Calculated properties

Crystal, Symmetry, Case, Theory, Remark, Result
amorphous InGaZnO4 of low density (4.75 g/cm³), -, "Zn atom (neighbours O at 1.85, 1.95 and 2.01 Å; nearest metal In at 2.99 Å; 2.25 Å from the defect) at an O vacancy with one H 3.1 Å away (charge 0; as H on metal; the missing O was bonded to 1 In, 1 Ga and 1 Zn; the metals nearest to the vacant site are In at 1.7 Å, Zn at 2.2 Å, Zn at 3.2 Å, In at 3.4 Å and Ga at 3.4 Å)", r²SCAN, not checked against measurements; a learned potential made the glass; the isotropic part lacks core polarization; this form is never the stable one in HSE06, isotropic HFCC of ⁶⁷Zn 9.9 MHz; ⁶⁷Zn hyperfine principal value (smallest in magnitude) 8.0 MHz; ⁶⁷Zn HFC tensor principal value of intermediate magnitude 9.1 MHz; largest-magnitude principal component of the zinc-67 hyperfine interaction 12.4 MHz
RuTi, #221, "substitutional lanthanum impurity at the titanium site, chemical-potential range limited by precipitation of the pure elements or by vacancies forming spontaneously, without other compounds as competing phases", RPBE on r2SCAN geometries, not checked against measurements, heat of solution of bulk lanthanum at the Ru-rich limit 1.99 eV; heat of solution of bulk lanthanum at the Ti-rich limit 3.47 eV
thermal ALD of NiSi from sequential Ni(CH₂CHCH₂)₂ and then SiH₄ pulses on mixed Ni/Si-terminated NiSi(010) (b < a < c axis setting), -, "doses: 10 Pa for 2 s then 100 Pa for 10 s, with 5 s purges", a mean-field microkinetic model on optB88-vdW//rev-vdW-DF2 (worse than guessing on published processes), "this model missed its lab check; growth from the precursor alone may be false; the precursor already loosens a ligand as it lands; the model has no sink for the precursor's carbon, so any that stays limits growth; saturation is unsure, as dense layers rebuild the surface; self-limited growth, off the film's composition, with solid SiC favoured; not yet steady", net Ni deposition per ALD cycle at 100 °C 5.4 atoms/nm²; net Si deposition per ALD cycle at 100 °C 11 atoms/nm²
a-In-Ga-Sn-O (In:Ga:Sn = 4:1:1) containing an H_i defect, -, "structure 5, 155 atoms per cell, E_F = E_C, μ = ½E(H₂)", r²SCAN, a learned potential made the glass; not checked against measurements, "defect formation energy at the lowest-energy site, q = +1 -1.76 eV; ΔE_f(q = -1) at the lowest-energy site, with q = -1 limited to the hydride 1.51 eV"
the reaction HCHO* → HCO* + H* on Rh(111) precovered with 1.9 (Cp) per nm², -, 1.57 nm² cell, harmonic transition-state theory on RPBE//rev-vdW-DF2, any barrier to entering the layer is left out, "common logarithm of the reaction probability per surface collision from the gas phase at 300 °C, layer blocking not included -2.7"
C on Se's site beside a vacancy of Se in the same plane in free-standing monolayer 2H-MoSe2, -, -, r2SCAN+rVV10, "a lower bound, as the guest's own compounds aren't counted; not checked against measurements", "neutral formation energy, Mo-rich, with C from graphite 4.15 eV; neutral formation energy, Se-rich, with C from graphite 6.19 eV"
reaction HI* → H* + I* on Ru(0001) precovered with 0.6 cymene per nm², -, "1.59 nm² cell, cymene: p-cymene", harmonic transition-state theory on rev-vdW-DF2, "this method missed its lab check on clean surfaces' barriers; the path may rise further; only an estimate, as no saddle converged", "log10(k_rev/s⁻¹) at 300 °C, per site at unit coverages -7.7"
nickel monoaluminide, #221, "tensile axis [100], superimposed isotropic tension held at 2 GPa, remaining stresses relaxed, with the hydrostatically expanded crystal as the stress and strain reference", r²SCAN, past the first instability in r2SCAN, transverse strain ε_⊥ orthogonal to [010] and the load under an applied tensile strain of 40% -10.5 %; transverse strain ε_⊥ orthogonal to [010] and the load under an applied tensile strain of 42.5% -10.7 %; transverse strain ε_⊥ orthogonal to [010] and the load under an applied tensile strain of 45% -10.8 %; transverse strain ε_⊥ orthogonal to [010] and the load under an applied tensile strain of 47.5% -10.9 %; transverse strain ε_⊥ orthogonal to [010] and the load under an applied tensile strain of 50% -11.0 %; transverse strain ε_⊥ orthogonal to [010] and the load under an applied tensile strain of 52.5% -11.1 %
non-crystalline In–Ga–Zn oxide with [In]:[Ga]:[Zn] = 1:3:6, -, "O atom (bonded to 1 In, 1 Ga and 1 Zn; 2.82 Å from the defect) at an O vacancy holding one H (charge -1; as H on metal; the missing O was bonded to 1 In, 1 Ga and 2 Zn; nearest metals Zn at 1.9 Å, Zn at 2.0 Å, Ga at 2.0 Å, In at 2.2 Å and Zn at 2.8 Å)", LAK on r2SCAN geometries, "such values missed their lab check; a learned potential made the glass; it may ionize in a larger cell; metals trap two of the electrons, and in HSE06 such forms are almost never as stable as charge +1", ¹⁷O quadrupole coupling C_Q (eQV_zz/h) 2.77 MHz
Ga₇AlAs₈, #216, "substitutional zirconium impurity at the gallium site, ordered alloy, 24g site, 4 As neighbours at a mean 2.46 Å", G₀W₀@r2SCAN + r2SCAN relaxation energies, "spin-orbit coupling matters here, and is left out; less sure for a partly filled d or f shell; not converged with the cell's size; not checked against measurements", ε(0/+1) − E_v 1.27 eV
non-crystalline In–Ga–Zn oxide with [In]:[Ga]:[Zn] = 1:1:4, -, "Zn atom (bonded to 4 O; 2.97 Å from the defect) at interstitial H (charge +1; as a hydroxyl; nearest metals Zn at 2.4 Å, Ga at 2.4 Å, Zn at 2.6 Å, In at 2.7 Å and Ga at 2.8 Å)", LAK on r2SCAN geometries, such values missed their lab check; a learned potential made the glass; includes a lasting rearrangement of the glass, C_Q(⁶⁷Zn) 11.7 MHz
"freestanding (110) film of cubic-phase CeO₂ (fluorite, space group Fm-3m) with a thickness of 8 cation layers", -, HCl uptake: 2 per 42 Å² per face, r2SCAN+rVV10, not checked against measurements; sensitive to the arrangement of H, average bond length in cation layer 7 from the surface with the higher vacuum level 2.350 Å; average bond length in cation layer 8 from the surface with the higher vacuum level 2.351 Å
the fourth transition state in the aqueous cleavage of the Si-N bond of Si(OH)3-N(CH3)SiH3 (a cluster model of SiCN) by F⁻, -, "3 further explicit waters, etchant at 1 mol/L, associative path; at this point: Si-N breaks", ωB97M-V/SMD//B3LYP-D4, -, WBI(Si–N_leaving) 0.20; IAO charge on the central Si atom 1.88 e; partial charge on the leaving nitrogen from intrinsic atomic orbital analysis -0.81 e
Co substituting for Al at the Σ5 (310)[001] symmetric tilt grain boundary in CsCl-type IrAl, -, one solute atom per 0.85 nm², PBEsol, not checked against measurements, "ΔW_sep per solute atom (Rice-Wang), solute at the most stable site of either fracture surface, negative for embrittlement 0.80 eV"
β-Si₃N₄(0001) with 6.0 NH₂/nm² and 6.0 NH/nm², -, "band of the symmetric N-H stretch of weakly hydrogen-bonded NH2 bonded to Hf and Si (one mode per cell) at the reacting site before the step N-HfCl3* + N2H4 → N-HfCl2(NHNH2)* + HCl (earlier: HfCl4 binds at N-H and loses Cl as HCl), in-plane cell area of 1.5 nm²", rev-vdW-DF2, -, average interatomic distance in the bonds that stretch 1.024 Å
"hydroxylated monoclinic HfO2(-111), with 2.3 terminal OH and 2.3 bridging OH per nm²", -, "band of the antisymmetric Mo-F stretch of F bonded to Mo (one mode per cell) at the reacting site after the step O-H* + MoF6 → O-MoF5* + HF, 1.3 nm² cell", r2SCAN+rVV10, "other bonds also changed, which the equation doesn't show; the product may have lower forms", average interatomic distance in the bonds that stretch 1.843 Å; bond-projected interatomic force constant in Cartesian coordinates 23.5 eV/Å²
interstitial Ge near the interface of HfO2/SiO2 on Si0.75Ge0.25(001) strained to Si, -, "0.9 Å into the Si0.75Ge0.25 from interface 4, the lower (001) face of Si0.75Ge0.25 against SiO2, bonded to 3 O at charge +2, bonded to 2 Si at charge -1", HSE06, one site in one model; one charge is only metastable; its depth differs with its charge; this method missed its lab check; includes rebonding, mass-weighted displacement ΔQ between charge states +2 and 0 35.0 amu^½ Å
clean InP(110), -, "gain peak (mostly the symmetric C-H stretch of CH3 bonded to Si) in the infrared difference spectrum (after less before, reacting groups only, field normal to the surface, 20 cm-1 line width) of the step SiMe3(NMe2) → SiMe3* + NMe2*, in-plane cell area of 1.5 nm²", r2SCAN+rVV10, the product may have lower forms, harmonic vibrational wavenumber ν̃ 3008 cm^-1
hydroxylated rutile-phase SnO₂(110) with 4.7 on-top OH and 4.7 bridging OH per square nanometre, -, "C atom (in C2F3O2; bonded to 3 F and C) of the adsorbed product of the step OH* + CF3COOH → O2CCF3* + H2O, θ = 0.78 nm⁻²", r2SCAN+rVV10, the product may have lower forms, distance from C to its nearest bonded F neighbour 1.33 Å; longest C–F bond 1.35 Å; bond distance R(C–C) 1.55 Å; height h above the top non-H atom of the adsorbate-free slab 2.2 Å
clean TiN(100) surface, -, "Br atom (bonded to Ti, and to Ti of the surface; one of 4 alike) of intact adsorbed TiBr4, θ = 0.86 nm⁻²", r2SCAN ΔSCF on r2SCAN+rVV10 geometries, "its lab check passed, but had no case like this", "Br 3d5/2 binding energy (referenced to the Fermi level, calibrated to one measured line) 69.46 eV"
reaction 2 Ni(iPr-amd)2(g) + SiCl4(g) + 8 H2(g) → Ni2Si(s) + 4 CH3CH(CH3)NCHCH3(g) + 4 CH3CHCH2(g) + 4 HCl(g) + 4 NH3(g), -, "iPr-amd: N,N'-diisopropylacetamidinate", ωB97M-V with measured sublimation enthalpies and rev-vdW-DF2's formation energy of the solid, this method missed its lab check, ΔH_298K for the reaction 0.53 eV
luzonite Ga3AlAs4, P-43m, "interstitial K, an ordered alloy", DD-RSH-CAM, -, "nearest-neighbour distance d_NN of K (neighbour: Ga), charge +1 2.73 Å"
"hydroxylated α-Al2O3(1-102), with 4.1 terminal OH and 4.1 bridging OH per nm², after adsorbing 3.3 HF per nm²", -, "removal of one surface atom as H2O(g), surface area of 1.22 nm² per cell", HSE06//r2SCAN+rVV10, not checked against measurements; an upper bound; the starting surface has a lower form, "removal energy at the easiest site found, with any ligands taken from the surface 1.43 eV"
non-crystalline In–Ga–Zn oxide with [In]:[Ga]:[Zn] = 5:1:3, -, "In atom (bonded to 7 O; 3.81 Å from the defect) at an O vacancy holding one H (charge -1; as H on metal; the missing O was bonded to 4 In; nearest metals In at 1.8 Å, In at 1.9 Å, In at 2.1 Å, In at 2.8 Å and Ga at 3.7 Å)", LAK on r2SCAN geometries, "such values missed their lab check, which had only other elements; a learned potential made the glass; it may ionize in a larger cell; metals trap two of the electrons, and in HSE06 such forms are almost never as stable as charge +1", ¹¹⁵In nuclear quadrupole coupling constant (C_Q) -223 MHz